Calculations on As2 Ca3 P1 (P6̄2m) (at 300 K) with r²SCAN+rVV10 yield a median mean free path of heat-carrying phonons of 43 nm, a median group velocity vg of the heat carriers of 3.0 km s⁻¹ and a median τph (heat carriers) of 14 ps.

Calculations on Li4Sr3Si2N6 (C2/m) (at 600 K) with DFT-r2SCAN yield a median mean free path of heat-carrying phonons of 3.7 nm, a median group velocity vg of the heat carriers of 2.8 km s⁻¹ and a median τph (heat carriers) of 1.6 ps.

Calculations on As1 Mg1 Ni2 O6 (P1) (at 300 K) with r²SCAN+U yield a median mean free path of heat-carrying phonons of 61 nm, a median group velocity vg of the heat carriers of 4.1 km s⁻¹ and a median τph (heat carriers) of 13 ps.

Calculations on F10 Fr1 Y3 (Fm3̄m) (at 300 K) with DFT-r2SCAN yield a median mean free path of heat-carrying phonons of 26 nm, a median group velocity vg of the heat carriers of 2.1 km s⁻¹ and a median τph (heat carriers) of 14 ps.

With r²SCAN+U, we obtain for ZrTaVO6 (P42nm) (at 600 K) a median mean free path of heat-carrying phonons of 13 nm, a median group velocity vg of the heat carriers of 3.3 km s⁻¹ and a median τph (heat carriers) of 3.0 ps.

With DFT-r2SCAN, we obtain for Hf1 La2 O5 (Cmcm) (at 300 K) a median mean free path of heat-carrying phonons of 31 nm, a median group velocity vg of the heat carriers of 2.5 km s⁻¹ and a median τph (heat carriers) of 8.8 ps.

With DFT-r2SCAN, we obtain for Al1 Ba1 N5 O3 Si4 (Cmc2₁) (at 300 K) a median mean free path of heat-carrying phonons of 3.6 nm, a median group velocity vg of the heat carriers of 2.4 km s⁻¹ and a median τph (heat carriers) of 1.6 ps.

Calculations on AuInO2 (R-3m) (at 300 K) with DFT-r2SCAN yield a median mean free path of heat-carrying phonons of 87 nm, a median group velocity vg of the heat carriers of 2.3 km s⁻¹ and a median τph (heat carriers) of 35 ps.